Computed values

According to r²SCAN+D3(BJ), a two-dimensional crystal of Sn₂Ti₂ZrS₁₀ (space group C2/m) (2 layers) has a theoretical smallest direct gap of 1.122 eV. At the HISS level, a two-dimensional crystal of Ac₂SiBr₂ (space group P3̄m1) (3 layers) shows a theoretical smallest direct gap of 1.023 eV. At the r²SCAN level, the (010) surface of MgLu2TiO6 (space group P21/c) (11.1 Å film) shows a theoretical smallest direct gap of 3.501 eV. At the r²SCAN+SOC level, BiAgSrBa(1 1 0) surface (space group F4̄3m) (8.6 Å film) (remark: doubtful: the gap is so narrow that the bands may be crossed or inverted) shows a theoretical smallest direct gap of 0.292 eV. According to optB86b-vdW, the (10-10) surface of MgPb2Se3 (space group P-3m1) (10.8 Å film) has a theoretical smallest direct gap of 0.814 eV. According to HSEsol, Zn₂HgS₃(112̄0) surface (space group R3m) (5.8 Å film) has a theoretical smallest direct gap of 2.908 eV. According to MS0, Ga₂CuAsTe₂(1 0 0) surface (space group I4̄m2) (10.4 Å film) (remark: doubtful: the gap is so narrow that the bands may be crossed or inverted) has a theoretical smallest direct gap of 0.019 eV. At the HSEsol level, TiSnPtS6 (space group Cm) shows a theoretical smallest direct gap of 1.693 eV. According to r²SCAN+rVV10, AgSrO₂ (space group C2/m) has a theoretical smallest direct gap of 0.943 eV. According to HSE06, Zn₃Hg₂S₅(1 0 0) surface (space group Imm2) (3.9 Å film) has a theoretical smallest direct gap of 3.008 eV. At the HSE06 level, the (010) surface of AgInTe2 (space group Pna21) (4.5 Å film) shows a theoretical smallest direct gap of 2.513 eV. When bulk AgInTe2 (I-42d) is measured, the smallest direct gap is 1.12 eV (300 K, absorption). According to HSE06+D3, a two-dimensional crystal of TiZrHf₃Se₁₀ (space group Cm) (2 layers) has a theoretical smallest direct gap of 0.915 eV. At the HSE06 level, HgCa₂I₄ (space group R3̄m) shows a theoretical smallest direct gap of 4.021 eV and a hole mass (harmonic mean over directions) of 3.719 m_e. According to HSE06, PbKF₂Br(1 0 0) surface (space group Cmcm) (5.9 Å film) has a theoretical smallest direct gap of 4.922 eV. At the HISS level, GaIn₄P₂As₃(1 0 0) surface (space group C2) (14.0 Å film) shows a theoretical smallest direct gap of 1.758 eV. According to HSE06, the (001) surface of RbBS3 (space group P21/c) (11.2 Å film) has a theoretical smallest direct gap of 3.322 eV. According to HISS, B₄PAsSb₂(112̄0) surface (space group R3m) (3.5 Å film) has a theoretical smallest direct gap of 2.403 eV. According to HSE06, Al₂In₂AsSb₃ (space group P1) has a theoretical smallest direct gap of 0.773 eV. At the PBEsol level, Hf₂CN₄(101̄1) surface (space group P3̄m1) (5.7 Å film) shows a theoretical smallest direct gap of 2.837 eV. At the HSE12s level, tetragonal perovskite SrCsCl₃ shows a theoretical smallest direct gap of 6.678 eV. According to HSE06, RbBS₂(101̄1) surface (space group R3̄c) (11.2 Å film) has a theoretical smallest direct gap of 3.522 eV. At the HSE03 level, SnZrS₄(1 1 0) surface (space group Imma) (10.3 Å film) shows a theoretical smallest direct gap of 1.766 eV. According to HISS, RbFr₂Sb(0001) surface (space group P6₃/mmc) (12.0 Å film) has a theoretical smallest direct gap of 0.770 eV. At the HSE06 level, vacancy-ordered double perovskite TiK₂Cl₆(1 1 1) surface (11.2 Å film) shows a theoretical smallest direct gap of 3.640 eV.